LaIrGa2Al4 (P4/mmm) was studied in r2SCAN, where its electrons per atom (filled shells, Ga 4s) equals 1.0, its band centre from the Fermi level (filled shells, Ga 4s) equals -6.86 eV, its electrons per atom (filled shells, Ga 4p) equals 2.3, its band centre from the Fermi level (filled shells, Ga 4p) equals -2.88 eV, its electrons per atom (filled shells, Al 3p) equals 2.0 and its band centre from the Fermi level (filled shells, Al 3p) equals -3.77 eV.
Within r2SCAN, SrScIr4 (F-43m) is found to have a mean Bader charge (Sr) of 1.28 e, a mean Bader charge (Sc) of 1.70 e and a mean Bader charge (Ir) of -0.75 e.
GaAl3O6 (P-1) was studied in r2SCAN, where its field gradient Vzz (Ga) equals 3.89 ×10²¹ V/m², its field gradient's asymmetry (Ga) equals 0.91, its quadrupole coupling size (Ga) equals 16.1 MHz and its highest NQR line (Ga) equals 9.09 MHz.
Within r2SCAN+U+rVV10 shifted to the HSE06 gap, InVF3 (C2/m) is found to have a refractive index at long wavelengths of 1.97, an electronic permittivity of 3.87, a refractive index at 589 nm of 2.24, a birefringence at long wavelengths of 0.242, a birefringence at 589 nm of 0.447 and an onset of direct absorption at 1 per μm of 2.06 eV.
Within r2SCAN, Sc5MgAu6 (Immm) is found to have an elastic constant (C44) of 51.3 GPa, an elastic constant (C55) of 29.6 GPa and an elastic constant (C66) of 50.0 GPa.
Within r2SCAN, ordered Ba0.5Sr1.5Pb (Pmc21) is found to have a hole mass (along a) of 0.25 m_e, a hole mass (along c) of 0.43 m_e and a hole mass (along b) of 3.2 m_e.
Within r2SCAN, Sr2Pt3CuAl4 (P-4m2) is found to have a quadrupole coupling size (Cu) of 20.6 MHz and a highest NQR line (Cu) of 10.3 MHz.
Within r2SCAN+rVV10, Ba2ZnSb2 (Ibam) is found to have an electrons per atom (filled shells, Ba 5p) of 6.0, a band centre from the valence band top (filled shells, Ba 5p) of -13.65 eV, an electrons per atom (filled shells, Zn 3d) of 10, a band centre from the valence band top (filled shells, Zn 3d) of -7.26 eV, an electrons per atom (filled shells, Sb 5s) of 1.8 and a band centre from the valence band top (filled shells, Sb 5s) of -8.62 eV.
Ac2FeIrO8 (P-1) was studied in r2SCAN+U shifted to the HSE06 gap, where its refractive index at 589 nm (at 17° from a) equals 1.93, its refractive index at 589 nm (nearly perpendicular to the ac plane) equals 2.87 and its refractive index at 589 nm (at 16° from c) equals 4.09.
YInSe3 (R3m) was studied in r2SCAN+rVV10, where its shear modulus equals 16.6 GPa, its Young's modulus equals 43.3 GPa, its Poisson ratio equals 0.30, its density equals 5.08 g/cm³, its hydrostatic bulk modulus equals 35.4 GPa and its universal anisotropy index equals 0.77.
Within r2SCAN, BaSr2CaZn (P4/mmm) is found to have a reflectance (450 nm) of 53 %, a reflectance (550 nm) of 52 %, a reflectance (633 nm) of 57 % and a reflectance (650 nm) of 59 %.
Ag6Zn3Al (P21/m) was studied in r2SCAN, where its states at the Fermi level per eV per atom of its element (Ag 4d) equals 0.040, its states at the Fermi level per eV per atom of its element (Zn 3d) equals 0.004 and its states at the Fermi level per eV per atom of its element (Al 3p) equals 0.36.
MgHfZrIn (P4/nmm) was studied in r2SCAN, where its volume equals 22.0 Å³/atom.
Within r2SCAN, MgCuIn (P-62m) is found to have a unscreened plasma energy of free electrons of 6.25 eV, a least unscreened plasma energy over polarisations of 5.92 eV, a lowest plasmon of 11.80 eV, a plasmonic quality −ε1/ε2 at 633 nm of 0.28, a sunlight absorbed by an opaque piece of 24 % and a daylight through a 10 nm film of 13 %.
Within r2SCAN, Mg3Ag7Ga2 (I4/mmm) is found to have a plasma frequency of 7.22 eV, a rms Fermi velocity of 11.7 ×10⁵ m/s, a resistivity times mean free path of 11.3 ×10⁻¹⁶ Ω m², a lowest plasma frequency of 7.09 eV, a highest plasma frequency of 7.29 eV and a resistivity times mean free path along best axis of 10.9 ×10⁻¹⁶ Ω m².
Within r2SCAN, Sr2MgCu4Si3 (P-4m2) is found to have a unscreened plasma energy of free electrons of 4.71 eV, a least unscreened plasma energy over polarisations of 4.54 eV, a lowest plasmon of 13.67 eV, a plasmonic quality −ε1/ε2 at 633 nm of 0.51, a sunlight absorbed by an opaque piece of 41 % and a daylight through a 10 nm film of 43 %.
Within r2SCAN, Mo4Cr3 (I4/mmm) is found to have a nearest neighbours (Cr–Cr) of 2.64 Å and a nearest neighbours (Mo–Cr) of 2.65 Å.
Sr2PdTeO6 (C2/m) was studied in r2SCAN, where its energy above hull equals 14 meV/atom, its cohesive energy equals 4.67 eV/atom, its density equals 6.07 g/cm³ and its formation energy with spin-orbit coupling equals -1.966 eV/atom.
C8H6CrO4 (P-1) was studied in r2SCAN+rVV10, where its electrons per atom (filled shells, Cr 3d) equals 5.3, its band centre from the valence band top (filled shells, Cr 3d) equals -1.73 eV, its electrons per atom (filled shells, H 1s) equals 0.7, its band centre from the valence band top (filled shells, H 1s) equals -6.29 eV, its electrons per atom (filled shells, C 2p) equals 2.6 and its band centre from the valence band top (filled shells, C 2p) equals -5.39 eV.
Within r2SCAN, Fe2TiSi (P4/mmm) is found to have a sunlight absorbed by an opaque piece of 47 %, a daylight through a 10 nm film of 15 %, a width of hyperbolic range of 0.00 eV and a mean interband ε2 from 800 to 2500 nm of 15.
Within r2SCAN, D-type Er2S3 is found to have an electron density of states mass of 0.71 m_e, an effective density of conduction states at 300 K of 1.5e+19 per cm³, a distance to the next conduction band of 0.11 eV, a hole mass of 1.1 m_e, a hole density of states mass of 1.1 m_e and an effective density of valence states at 300 K of 2.8e+19 per cm³.
Within r2SCAN, Ni4IrPt4 (I4/mmm) is found to have a mean Bader basin volume (Ni) of 10.0 Å³, a mean Bader basin volume (Ir) of 15.4 Å³ and a mean Bader basin volume (Pt) of 16.1 Å³.
Within r2SCAN+rVV10, Rb3Dy2YS6 (C2/m) is found to have a mean Bader basin volume (Rb) of 27.0 Å³, a mean Bader basin volume (Dy) of 15.8 Å³, a mean Bader basin volume (Y) of 14.6 Å³ and a mean Bader basin volume (S) of 32.6 Å³.
Ac2ZnCoO6 (Fm-3m) was studied in r2SCAN with spin–orbit coupling, where its orbital moments (spins along c, Co) equals -0.003 μB and its orbital moments (spins along [1 −1 0], Co) equals 0.028 μB.